| Compound | Case | Method | Remark | Infrared band strength per cell for out-of-plane polarisation [km/mol] |
|---|---|---|---|---|
| otherwise hydrogen-covered silicon (110) face | band of the Si-H stretch of SiH bonded to Ge and two Si (one mode per cell) at the reacting site after the step Si2H6(g) → Si2H5* + H* (at two bonded surface atoms (bare Ge and bare Ge)), 1.3 nm² surface cell | DFT (PBEsol) | not checked against measurements; the product may have lower forms | 3.6 |